Compound; Case; Theory; Remark; Result
a-In–Ga–Zn–O with cation ratio In:Ga:Zn = 4:2:3; "In atom (neighbours O at 2.08, 2.13, 2.14, 2.16 and 2.18 Å; nearest metal In at 3.24 Å; 2.47 Å from the defect) at an O vacancy (charge +2; the missing O was bonded to 1 In, 1 Ga and 2 Zn; nearest metals Zn at 2.1 Å, In at 2.5 Å, Ga at 2.6 Å, Zn at 2.7 Å and Zn at 3.5 Å)"; LAK on r2SCAN geometries; "such values missed their lab check, which had only other elements; a learned potential made the glass; includes a lasting rearrangement of the glass"; "QCC C_Q for In-115 236 MHz; quadrupolar asymmetry 0.33"
a-In–Ga–Zn–O with cation ratio In:Ga:Zn = 3:2:1; In atom (bonded to 6 O at 2.13 to 2.38 Å), defect-free, quenched sample 2; LAK on r2SCAN geometries; "such values missed their lab check, which had only other elements; a learned potential made the glass"; QCC C_Q for In-115 157 MHz
a-In–Ga–Zn–O with cation ratio In:Ga:Zn = 10:1:1; "In atom (neighbours O at 2.13, 2.16, 2.19, 2.22 and 2.24 Å; H at 1.94 Å; nearest metal In at 3.18 Å; 1.94 Å from the defect) at an O vacancy holding two H (charge 0; as two H on metals; the missing O was bonded to 3 In and 1 Zn; nearest metals In at 2.1 Å, In at 2.2 Å, Zn at 2.3 Å, In at 3.1 Å and In at 3.2 Å)"; r2SCAN; "such values missed their lab check, which had only other elements; a learned potential made the glass; the sign means little, as η is near 1"; "QCC C_Q for In-115 -117 MHz; quadrupolar asymmetry 0.89"
amorphous In-Ga-Zn oxide (In:Ga:Zn = 3:1:1); "In atom (bonded to 6 O; 2.67 Å from the defect) at interstitial H (charge -1; as a hydroxyl; nearest metals In at 2.7 Å, In at 2.7 Å, In at 2.9 Å, In at 3.0 Å and Ga at 3.0 Å)"; HSE06 on r2SCAN geometries; "such values missed their lab check, which had only other elements; a learned potential made the glass; metals trap two of the electrons, and in HSE06 such forms are almost never as stable as charge +1"; QCC C_Q for In-115 -89 MHz
amorphous In-Ga-O with In:Ga = 1:5; "In atom (bonded to 5 O; 3.99 Å from the defect) at an O vacancy (charge +2; the missing O was bonded to 4 Ga; nearest metals Ga at 2.2 Å, Ga at 2.2 Å, Ga at 2.5 Å, Ga at 2.7 Å and Ga at 3.5 Å)"; r2SCAN; "such values missed their lab check, which had only other elements; a learned potential made the glass"; "QCC C_Q for In-115 394 MHz; quadrupolar asymmetry 0.70"
amorphous InGaZnO4 of low density (5.24 g/cm³); "In atom (bonded to 6 O; 2.86 Å from the defect) at interstitial H (charge +1; as a hydroxyl; nearest metals Zn at 2.6 Å, Zn at 2.6 Å, In at 2.8 Å, In at 2.9 Å and Ga at 3.2 Å)"; LAK on r2SCAN geometries; "such values missed their lab check, which had only other elements; a learned potential made the glass"; QCC C_Q for In-115 263 MHz
amorphous In-Ga-O with In:Ga = 2:1; "In atom (bonded to 4 O; to 5 O without the defect; 3.05 Å from the defect) at interstitial H (charge -1; as a hydroxyl; nearest metals Ga at 2.4 Å, In at 2.5 Å, Ga at 2.6 Å, In at 2.6 Å and In at 2.7 Å)"; r2SCAN; "such values missed their lab check, which had only other elements; a learned potential made the glass; metals trap two of the electrons, and in HSE06 such forms are almost never as stable as charge +1"; "QCC C_Q for In-115 -183 MHz; quadrupolar asymmetry 0.77"
amorphous In-Zn-O with In:Zn = 5:1; In atom (bonded to 6 O at 2.12 to 2.31 Å), defect-free, quenched sample 2; HSE06 on r2SCAN geometries; "such values missed their lab check, which had only other elements; a learned potential made the glass"; QCC C_Q for In-115 -100 MHz
a-In–Ga–Zn–O with cation ratio In:Ga:Zn = 1:1:2; "In atom (bonded to 5 O; 1.83 Å from the defect) at an O vacancy (charge 0; the missing O was bonded to 1 In, 1 Ga and 2 Zn; nearest metals Ga at 1.7 Å, Zn at 1.7 Å, In at 1.8 Å, Zn at 2.3 Å and In at 3.4 Å)"; r2SCAN; "such values missed their lab check, which had only other elements; a learned potential made the glass; the sign means little, as η is near 1"; "QCC C_Q for In-115 194 MHz; quadrupolar asymmetry 0.93"
a-In–Ga–Zn–O with cation ratio In:Ga:Zn = 5:1:3; In atom (bonded to 5 O at 2.05 to 2.32 Å), defect-free, quenched sample 1; r2SCAN with semicore states; "such values missed their lab check, which had only other elements; a learned potential made the glass"; QCC C_Q for In-115 337 MHz
a-In–Ga–Zn–O with cation ratio In:Ga:Zn = 2:1:2; "In atom (bonded to 5 O; to 6 O without the defect; 2.66 Å from the defect) at an O vacancy (charge 0; the missing O was bonded to 1 In and 2 Ga; nearest metals Ga at 1.6 Å, Ga at 1.6 Å, In at 2.7 Å, Ga at 3.2 Å and Zn at 3.3 Å)"; HSE06 on r2SCAN geometries; "such values missed their lab check, which had only other elements; a learned potential made the glass"; QCC C_Q for In-115 299 MHz
In₂O₃ (amorphous); In atom (bonded to 4 O at 2.03 to 2.14 Å), defect-free, quenched sample 3; r2SCAN with semicore states; "such values missed their lab check, which had only other elements; a learned potential made the glass"; QCC C_Q for In-115 -333 MHz
a-In–Ga–Zn–O with cation ratio In:Ga:Zn = 4:1:1; "In atom (neighbours O at 2.10, 2.15, 2.25, 2.28 and 2.29 Å; H at 2.09 Å; nearest metal Zn at 3.14 Å; 2.09 Å from the defect) at an O vacancy holding two H (charge 0; as two H on metals; the missing O was bonded to 3 In and 1 Ga; nearest metals In at 2.2 Å, In at 2.2 Å, In at 2.2 Å, Ga at 2.3 Å and In at 3.1 Å)"; LAK on r2SCAN geometries; "such values missed their lab check, which had only other elements; a learned potential made the glass"; "QCC C_Q for In-115 197 MHz; quadrupolar asymmetry 0.62"
a-In–Ga–Zn–O with cation ratio In:Ga:Zn = 2:1:1; "In atom (neighbours O at 2.09, 2.16, 2.17, 2.24 and 2.33 Å; H at 1.88 Å; nearest metal Ga at 3.07 Å; 1.88 Å from the defect) at interstitial H (charge -1; as H on metal; nearest metals In at 1.9 Å, In at 1.9 Å, In at 2.9 Å, Zn at 3.3 Å and Ga at 3.4 Å)"; r2SCAN; "such values missed their lab check, which had only other elements; a learned potential made the glass; usually not the lowest form at this charge"; "QCC C_Q for In-115 -150 MHz; quadrupolar asymmetry 0.12"
a-In–Ga–Zn–O with cation ratio In:Ga:Zn = 1:3:6; "In atom (neighbours O at 2.05, 2.21, 2.24 and 2.30 Å; H at 1.72 Å; nearest metal Zn at 3.02 Å; 1.72 Å from the defect) at an O vacancy holding two H (charge 0; as two H on metals; the missing O was bonded to 1 In, 1 Ga and 2 Zn; nearest metals Ga at 1.8 Å, Zn at 1.8 Å, Zn at 2.5 Å, In at 2.9 Å and Zn at 3.5 Å)"; HSE06 on r2SCAN geometries; "such values missed their lab check, which had only other elements; a learned potential made the glass; includes a lasting rearrangement of the glass"; "QCC C_Q for In-115 -595 MHz; quadrupolar asymmetry 0.70"
amorphous In-Ga oxide (In:Ga = 1:1); "In atom (neighbours O at 2.14, 2.16, 2.22, 2.22 and 2.32 Å; H at 1.87 Å; nearest metal In at 3.17 Å; 1.87 Å from the defect) at interstitial H (charge -1; as H on metal; nearest metals In at 1.9 Å, In at 2.3 Å, In at 2.7 Å, In at 3.2 Å and Ga at 3.4 Å)"; HSE06 on r2SCAN geometries; "such values missed their lab check, which had only other elements; a learned potential made the glass; usually not the lowest form at this charge"; "QCC C_Q for In-115 -186 MHz; quadrupolar asymmetry 0.12"